Calculated properties

Within DFT-LDA, O substituting for N in Ti2InN (R3m) (1 in 7) (remark: doubtful: the average over energy may be far from the value at the Fermi level itself, and can even change the other way) is found to have a DOS within ~0.4 eV of E<sub>F</sub> of 0.540 states/eV per atom. Within r2SCAN meta-GGA, Ni<sub>3</sub>Pt<sub>2</sub>CoFe<sub>2</sub> (P4mm, No. 99) is found to have a DOS within ~0.4 eV of E<sub>F</sub> of 0.627 states/eV per atom, a degree of spin polarisation around E<sub>F</sub> of -50.75 % and a maximum spin magnetic moment on a single atom of 3.304 μ_B. Within DFT (PBEsol), La2Cu3Ga4Al (P-4m2) is found to have a DOS within ~0.4 eV of E<sub>F</sub> of 0.470 states/eV per atom. A neutral carbon monovacancy (V<sub>C</sub>) (next to 6 Zr) in ZrHfC<sub>2</sub> (P-3m1, No. 164) (cell size N<sub>atoms</sub> = 36) was studied in r2SCAN-L, where its DOS within ~0.4 eV of E<sub>F</sub> equals 0.154 states/eV per atom.